cubic Al in #225, free-standing 2.96 nm thick (110) film, 21-layer slab at 300 K, current in the [1-10] direction, from site projections within atomic spheres
functional: DFT (r2SCAN)
share of the ballistic conductance carried by surface states (over 75% of their weight within 5 Å of the surface): 0.0 %